HSE gives Co<sub>3</sub>Ni<sub>3</sub>Pt<sub>2</sub> (space group Pmmm) an electronic density of states near the Fermi level (within about 0.2 eV) of 0.331 states/eV per atom, a near-E<sub>F</sub> spin polarization of -42.69 % and a maximum local spin moment of 2.325 μB.
MACE-MPA-0 (machine-learned potential) gives Pb3Sn3S4Se2 (space group P3m1) a Voigt–Reuss–Hill shear modulus of 17.45 GPa, a Hill-averaged Young's modulus of 46.69 GPa, an elastic tensor component C<sub>11</sub> of 72.73 GPa, an elastic tensor component C<sub>12</sub> of 32.87 GPa, an elastic tensor component C<sub>13</sub> of 39.53 GPa and an elastic tensor component C<sub>33</sub> of 63.71 GPa.
LDA (VWN) predicts that KNiGaF<sub>6</sub> (space group P312) (↑↑↓) has a net magnetic moment μ of 0.07 Bohr magnetons per atom.
DFT-LDA predicts that CaSiCl<sub>6</sub> (space group Fm-3m) has a theoretical energy band gap of 2.14 eV.
GGA-PBEsol predicts that Nb<sub>2</sub>TiTa<sub>2</sub>C<sub>5</sub> (space group R3m) (external pressure of 2 GPa) has a theoretical energy band gap of 0.00 eV.
r2SCAN+D3(BJ) predicts that C10H12N2O8S2 (space group P-1) (at 1 GPa) has a theoretical E<sub>g</sub> (direct) of 3.918 eV.
GGA-PBEsol gives Hg4SSeTe2 (space group I-4) (+0.8% biaxial strain in the (100) plane) a strain energy of 0.388 meV atom⁻¹ and an average in-plane stress (σ<sub>xx</sub> + σ<sub>yy</sub>)/2 (tensile > 0) of 0.295 GPa.
GGA-PBEsol predicts that ScPO4 (space group Cmcm) has a bulk modulus of 97 GPa.
TM predicts that InGa<sub>2</sub>Al<sub>2</sub>P<sub>5</sub> (space group C222<sub>1</sub>) (remark: doubtful: it includes the strain energy of another functional's geometry) has an enthalpy of formation of -0.38 eV atom⁻¹.
MVS predicts that Pd<sub>3</sub>Ag<sub>2</sub> (space group P4/mmm) has an electronic density of states near the Fermi level (within about 0.2 eV) of 0.770 states/eV per atom.
GLLB-SC predicts that Cd<sub>6</sub>S<sub>5</sub>Te (space group R3) (external pressure of 6 GPa) has a theoretical energy band gap of 2.22 eV.
GGA-PBEsol gives Ca2MgHgSb4 (space group I-4m2) a theoretical energy band gap of 0.00 eV.
GGA-PBEsol gives Mn<sub>2</sub>Fe<sub>2</sub>Co<sub>3</sub> (space group Cm) an enthalpy of formation of 0.10 eV atom⁻¹.
SCAN gives Fr<sub>2</sub>SnH<sub>6</sub> (space group P-3m1) a harmonic mean of the directional hole effective masses of 1.244 m₀.
MACE-MPA-0 (machine-learned potential) gives Ga<sub>2</sub>Al<sub>2</sub>B<sub>3</sub>As<sub>7</sub> (space group R3m) (external pressure of 5 GPa) a V/N of 18.2 Å3/atom.
LAK gives NbCo<sub>3</sub> (space group I4/mmm) (external pressure of 6 GPa) (remark: doubtful: the cell isn't fully relaxed) a V/N of 12.8 Å3/atom.
GW (G0W0 from r2SCAN) gives V<sub>2</sub>MoO<sub>8</sub> (space group Cmm2) (+0.75% [100] uniaxial strain) a theoretical E<sub>g</sub> (direct) of 2.458 eV.
MACE-MPA-0 (machine-learned potential) predicts that Ti<sub>5</sub>Si (space group Cmmm) has an enthalpy of formation of -0.28 eV atom⁻¹.
SevenNet-0 (machine-learned potential) predicts that KBaAs (space group P-62m) has a Voigt–Reuss–Hill shear modulus of 9.34 GPa, a Hill-averaged Young's modulus of 24.71 GPa, an elastic tensor component C<sub>11</sub> of 33.25 GPa, an elastic tensor component C<sub>12</sub> of 18.70 GPa, an elastic tensor component C<sub>13</sub> of 13.84 GPa and an elastic tensor component C<sub>33</sub> of 51.31 GPa.
GGA-PBEsol predicts that Cu2Ga4S6IBr (space group P1) (at 1.5 GPa) has a V/N of 21.2 Å3/atom.
r²SCAN predicts that Ir<sub>3</sub>Ni<sub>3</sub>Ge<sub>2</sub>Si<sub>2</sub> (space group Cm) has a volumetric mass density of 11.36 g/cm^3, an average nearest-neighbour interatomic distance of 2.376 Å, an a of 12.26 Å, a lattice parameter b of 3.870 Å, a lattice parameter c of 7.056 Å and a lattice angle β of the conventional cell of 123.6 degrees.
HSE gives Li<sub>2</sub>Sn<sub>2</sub>Se<sub>3</sub> (space group C2/m) a theoretical energy band gap of 0.31 eV.
r2SCAN+D3(BJ) gives ZrSe3 (space group P21/m) (+0.8% uniaxial strain along [001]) a theoretical E<sub>g</sub> (direct) of 0.924 eV.
AM05 predicts that AgMnZnAsTe4 (space group I-4) (remark: doubtful: it includes the strain energy of another functional's geometry) has an enthalpy of formation of -0.01 eV atom⁻¹.